Computed values

PBE gives the $\mathrm{V_{Al}}^{0}$ defect in B3 AlAs (32-atom cell) a mean outward shift of the defect site's first shell of neighbours of -0.101 Å and a largest shift of a host atom of 0.101 Å.
PBE gives the $\mathrm{V_{Si}}^{0}$ defect (next to 3 Hf, 9 Si, 1 Ti and 1 W) in Hf$_2$TiWSi$_8$ (space group C222, #21) (24-atom cell) a mean outward shift of the defect site's first shell of neighbours of -0.031 Å and a largest shift of a host atom of 0.132 Å.
PBE+D3(BJ) predicts that the $\mathrm{Bi_{Sb}}^{0}$ defect (site 1 of 2) in Bi$_2$Sb$_2$Se$_3$Te$_3$ (space group Cm, #8) (30-atom cell) has a mean outward shift of the defect site's first shell of neighbours of 0.050 Å and a largest shift of a host atom of 0.073 Å.
r2SCAN predicts that a neutral Si-on-Ge antisite in GeSi9 (space group R3m) (40-atom cell) has a mean outward shift of the defect site's first shell of neighbours of -0.030 Å and a largest shift of a host atom of 0.037 Å.
PBEsol gives the $\mathrm{V_{As}}^{0}$ defect (site 2 of 5) in ordered In$_{0.8}$Ga$_{0.2}$As (space group Cm, #8) (30-atom cell) a mean outward shift of the defect site's first shell of neighbours of -0.345 Å and a largest shift of a host atom of 0.413 Å.
PBEsol gives the $\mathrm{V_{Sn}}^{0}$ defect in Ba$_3$ZrSn$_2$O$_9$ (space group P4/mmm, #123) (30-atom cell) a mean outward shift of the defect site's first shell of neighbours of 0.057 Å and a largest shift of a host atom of 0.148 Å.
PBE gives a neutral O vacancy (next to 1 Sn and 1 Ti) in Ba2SnTiO6 (space group Amm2) (30-atom cell) a mean outward shift of the defect site's first shell of neighbours of -0.063 Å and a largest shift of a host atom of 0.331 Å.
PBE+D3(BJ) gives the $\mathrm{V_{Te}}^{0}$ defect (site 1 of 3) in Ga$_8$Te$_3$Se$_3$S$_2$ (space group P3m1, #156) (48-atom cell) a mean outward shift of the defect site's first shell of neighbours of -0.547 Å and a largest shift of a host atom of 0.557 Å.
PBE gives the $\mathrm{V_{Mo}}^{0}$ defect (site 1 of 2) in ordered W$_{0.25}$Mo$_{0.75}$C (space group Pmm2, #25) (32-atom cell) a mean outward shift of the defect site's first shell of neighbours of 0.106 Å and a largest shift of a host atom of 0.113 Å.
PBE predicts that a neutral Hf vacancy in CaMg4Hf (space group P-6m2) (36-atom cell) has a mean outward shift of the defect site's first shell of neighbours of 0.066 Å and a largest shift of a host atom of 0.209 Å.
PBEsol predicts that the $\mathrm{V_{N}}^{0}$ defect (next to 3 Al and 1 In) in ordered In$_{0.5}$Al$_{0.5}$N (space group P3m1, #156) (36-atom cell) has a mean outward shift of the defect site's first shell of neighbours of 0.081 Å and a largest shift of a host atom of 0.345 Å.
PBEsol gives the $\mathrm{V_{Rh}}^{0}$ defect in Ir$_3$Rh (space group I4/mmm, #139) (32-atom cell) a mean outward shift of the defect site's first shell of neighbours of -0.019 Å and a largest shift of a host atom of 0.025 Å.
PBE gives the $\mathrm{V_{N}}^{0}$ defect (next to 6 W) in TaW$_2$N$_3$ (space group P$\bar{6}$m2, #187) (24-atom cell) a mean outward shift of the defect site's first shell of neighbours of -0.030 Å and a largest shift of a host atom of 0.054 Å.
PBEsol predicts that the $\mathrm{Fe_{Sn}}^{0}$ defect in Fe$_3$Sn (space group P6$_3$/mmc, #194) (24-atom cell) has a mean outward shift of the defect site's first shell of neighbours of -0.064 Å and a largest shift of a host atom of 0.100 Å.
PBEsol gives a neutral Ti-on-Zr antisite in ZrTi2N3 (space group I4/mmm) (30-atom cell) a mean outward shift of the defect site's first shell of neighbours of -0.059 Å and a largest shift of a host atom of 0.060 Å.
PBE predicts that a neutral O vacancy (next to 6 Mg) in Mg5ZnO6 (space group C2/m) (24-atom cell) has a mean outward shift of the defect site's first shell of neighbours of 0.013 Å and a largest shift of a host atom of 0.017 Å.